cubic diamond (C), Mg at a substitutional site neighboring Si at a substitutional site (Mg_{C}–Si_{C}), ground-state structure at each charge state q | DD-r2SCAN | Ω_rel for q = -1 with E_F at the valence-band maximum: 16.6 Å3 | relaxation volume (charge state -1, electron reservoir at the CBM): 15.7 Å3 | minimum dE_f/dε over defect orientations for biaxial tensile strain in the (001) plane, q = -1, E_F at the VBM: -898 meV/% | max. slope of formation energy vs. (001) biaxial tensile strain across orientational variants of the defect, q = -1, E_F = VBM: -809 meV/% | dE_f/dε for uniaxial stress ∥ [110] (ε > 0 in tension, q = -1, E_F = E_VBM, min. over orientations): -510 meV/% | max. dE_f/dε over orientations (uniaxial stress ∥ [110], tensile ε > 0, q = -1, E_F = E_VBM): -290 meV/%
ZnO, Os dopant on a Zn site (Os_{Zn}), ground-state structure at each charge state q | r²SCAN (remark: not checked against measurements) | Ω_rel for q = +2 with E_F at the valence-band maximum: 11.9 Å3 | relaxation volume (charge state +2, electron reservoir at the CBM): 15.2 Å3 | ∂E^f/∂ε_biax, (001) plane, tensile ε > 0, q = +2, E_F = VBM: -176 meV/% | dE_f/dε (uniaxial stress ∥ [100], tensile ε > 0, q = +2, E_F = E_VBM): -46 meV/%
alpha-Al2O3 (space group R-3c), Cl on O's site next to Zr on Al's site, in its lowest form at each charge | HSE (remark: the pair may not be bound; not checked against measurements) | Ω_rel for q = +2 with E_F at the valence-band maximum: 21.2 Å3 | relaxation volume (charge state +2, electron reservoir at the CBM): 37.6 Å3 | ∂E^f/∂ε_biax, (001) plane, tensile ε > 0, q = +2, E_F = VBM: -440 meV/% | dE_f/dε for uniaxial stress ∥ [100] (ε > 0 in tension, q = +2, E_F = E_VBM, min. over orientations): -192 meV/% | max. dE_f/dε over orientations (uniaxial stress ∥ [100], tensile ε > 0, q = +2, E_F = E_VBM): -131 meV/%
monoclinic HfO2 (space group P21/c), C dopant on an O site neighboring a Sr dopant on a Hf site (C_{O}–Sr_{Hf}), ground-state structure at each charge state q | DD-r2SCAN (remark: the pair may not be bound; not checked against measurements) | Ω_rel for q = -3 with E_F at the valence-band maximum: 23.7 Å3 | relaxation volume (charge state -3, electron reservoir at the CBM): 19.9 Å3
GaAs, Te dopant on an As site neighboring a vacant Ga site (Te_{As}–Va_{Ga}), ground-state structure at each charge state q | r²SCAN (remark: the spin is unsure) | Ω_rel at q = 0: -3.3 Å3 | lowest (most negative or least positive) strain derivative of the formation energy among defect orientations, (001) biaxial tension, q = 0: 17 meV/% | max. slope of formation energy vs. (001) biaxial tensile strain across orientational variants of the defect, charge 0: 17 meV/% | minimum ∂E_form/∂ε over orientations, uniaxial tension along [110] with lateral relaxation, charge state 0: -8 meV/% | maximum ∂E_form/∂ε over orientations, uniaxial tension along [110] with lateral relaxation, charge state 0: 25 meV/%
α-quartz SiO2 (space group P3221), Al dopant on a Si site neighboring a F dopant on an O site (Al_{Si}–F_{O}), ground-state structure at each charge state q | r²SCAN (remark: the pair may not be bound; not checked against measurements) | Ω_rel for q = -2 with E_F at the valence-band maximum: 10.4 Å3 | relaxation volume (charge state -2, electron reservoir at the CBM): -19.5 Å3 | ∂E^f/∂ε_biax, (001) plane, tensile ε > 0, q = -2, E_F = VBM: -52 meV/% | dE_f/dε for uniaxial stress ∥ [100] (ε > 0 in tension, q = -2, E_F = E_VBM, min. over orientations): -46 meV/% | max. dE_f/dε over orientations (uniaxial stress ∥ [100], tensile ε > 0, q = -2, E_F = E_VBM): -1 meV/%
zircon-type HfSiO4, vanadium dopant on a Hf site, ground-state structure at each charge state q | DD-r2SCAN (remark: not checked against measurements) | Ω_rel at q = 0: -7.8 Å3
GaN, Be dopant on a Ga site neighboring a Be interstitial (Be_{Ga}–Be_{i}), ground-state structure at each charge state q | r²SCAN (remark: not checked against measurements) | Ω_rel for q = +1 with E_F at the valence-band maximum: -1.3 Å3 | relaxation volume (charge state +1, electron reservoir at the CBM): 4.4 Å3 | ∂E^f/∂ε_biax, (001) plane, tensile ε > 0, q = +1, E_F = VBM: 5 meV/% | dE_f/dε for uniaxial stress ∥ [100] (ε > 0 in tension, q = +1, E_F = E_VBM, min. over orientations): -11 meV/% | max. dE_f/dε over orientations (uniaxial stress ∥ [100], tensile ε > 0, q = +1, E_F = E_VBM): 27 meV/%
AlN, Hf dopant on an Al site neighboring a Sc dopant on an Al site (Hf_{Al}–Sc_{Al}), ground-state structure at each charge state q | DD-r2SCAN (remark: not checked against measurements) | Ω_rel for q = -1 with E_F at the valence-band maximum: 17.2 Å3 | relaxation volume (charge state -1, electron reservoir at the CBM): 10.2 Å3 | ∂E^f/∂ε_biax, (001) plane, tensile ε > 0, q = -1, E_F = VBM: -614 meV/% | dE_f/dε for uniaxial stress ∥ [100] (ε > 0 in tension, q = -1, E_F = E_VBM, min. over orientations): -220 meV/% | max. dE_f/dε over orientations (uniaxial stress ∥ [100], tensile ε > 0, q = -1, E_F = E_VBM): -218 meV/%
4H-SiC, Al dopant on a Si site neighboring a F dopant on a C site (Al_{Si}–F_{C}), ground-state structure at each charge state q | DD-r2SCAN (remark: not checked against measurements) | Ω_rel at q = 0: 7.0 Å3 | rate of change of formation energy with (001) in-plane biaxial tensile strain at charge 0: -78 meV/% | minimum ∂E_form/∂ε over orientations, uniaxial tension along [100] with lateral relaxation, charge state 0: -79 meV/% | maximum ∂E_form/∂ε over orientations, uniaxial tension along [100] with lateral relaxation, charge state 0: 65 meV/%
C-type Y2O3, Ca dopant on an Y site neighboring a Hf dopant on an Y site (Ca_{Y}–Hf_{Y}), ground-state structure at each charge state q | DD-r2SCAN (remark: not checked against measurements) | Ω_rel at q = 0: -6.1 Å3 | lowest (most negative or least positive) strain derivative of the formation energy among defect orientations, (001) biaxial tension, q = 0: 54 meV/% | max. slope of formation energy vs. (001) biaxial tensile strain across orientational variants of the defect, charge 0: 68 meV/% | minimum ∂E_form/∂ε over orientations, uniaxial tension along [110] with lateral relaxation, charge state 0: 3 meV/% | maximum ∂E_form/∂ε over orientations, uniaxial tension along [110] with lateral relaxation, charge state 0: 43 meV/%
RuAl (space group Pm-3m), Br interstitial (Br_{i}), most favorable site, Br coordination: 2 Al + 4 Ru, host Al off-lattice | r²SCAN (remark: rough, from a coarse k-mesh) | relaxation volume: 28.3 Å3
bixbyite In2O3, Al dopant on an In site neighboring a Mo dopant on an In site (Al_{In}–Mo_{In}), ground-state structure at each charge state q | r²SCAN (remark: not checked against measurements) | Ω_rel for q = +3 with E_F at the valence-band maximum: -9.6 Å3 | relaxation volume (charge state +3, electron reservoir at the CBM): 6.6 Å3 | minimum dE_f/dε over defect orientations for biaxial tensile strain in the (001) plane, q = +3, E_F at the VBM: 93 meV/% | max. slope of formation energy vs. (001) biaxial tensile strain across orientational variants of the defect, q = +3, E_F = VBM: 116 meV/% | dE_f/dε for uniaxial stress ∥ [110] (ε > 0 in tension, q = +3, E_F = E_VBM, min. over orientations): 13 meV/% | max. dE_f/dε over orientations (uniaxial stress ∥ [110], tensile ε > 0, q = +3, E_F = E_VBM): 66 meV/%
diamond cubic Si (space group Fd-3m), Ga on Si's site next to Pt on Si's site, in its lowest form at each charge | DD-r2SCAN (remark: the spin is unsure) | Ω_rel for q = -1 with E_F at the valence-band maximum: 1.1 Å3 | relaxation volume (charge state -1, electron reservoir at the CBM): 3.9 Å3 | minimum dE_f/dε over defect orientations for biaxial tensile strain in the (001) plane, q = -1, E_F at the VBM: -90 meV/% | max. slope of formation energy vs. (001) biaxial tensile strain across orientational variants of the defect, q = -1, E_F = VBM: 31 meV/% | dE_f/dε for uniaxial stress ∥ [110] (ε > 0 in tension, q = -1, E_F = E_VBM, min. over orientations): -138 meV/% | max. dE_f/dε over orientations (uniaxial stress ∥ [110], tensile ε > 0, q = -1, E_F = E_VBM): 54 meV/%
beta-Si3N4 (space group P63/m), P dopant on a Si site neighboring a Ti dopant on a Si site (P_{Si}–Ti_{Si}), ground-state structure at each charge state q | r²SCAN (remark: not checked against measurements) | Ω_rel at q = 0: 5.9 Å3
m-ZrO2, Sc dopant on a Zr site neighboring a H interstitial (Sc_{Zr}–H_{i}), ground-state structure at each charge state q | r²SCAN (remark: the pair may not be bound; not checked against measurements) | Ω_rel for q = -2 with E_F at the valence-band maximum: 5.9 Å3 | relaxation volume (charge state -2, electron reservoir at the CBM): 5.7 Å3 | ∂E^f/∂ε_biax, (001) plane, tensile ε > 0, q = -2, E_F = VBM: -112 meV/% | dE_f/dε (uniaxial stress ∥ [100], tensile ε > 0, q = -2, E_F = E_VBM): -131 meV/%
Ge, Ag at a substitutional site (Ag_{Ge}), ground-state structure at each charge state q | r²SCAN (remark: the spin is unsure) | Ω_rel for q = +1 with E_F at the valence-band maximum: 5.5 Å3 | relaxation volume (charge state +1, electron reservoir at the CBM): 13.0 Å3 | minimum dE_f/dε over defect orientations for biaxial tensile strain in the (001) plane, q = +1, E_F at the VBM: -97 meV/% | max. slope of formation energy vs. (001) biaxial tensile strain across orientational variants of the defect, q = +1, E_F = VBM: 97 meV/% | dE_f/dε for uniaxial stress ∥ [110] (ε > 0 in tension, q = +1, E_F = E_VBM, min. over orientations): -47 meV/% | max. dE_f/dε over orientations (uniaxial stress ∥ [110], tensile ε > 0, q = +1, E_F = E_VBM): 47 meV/%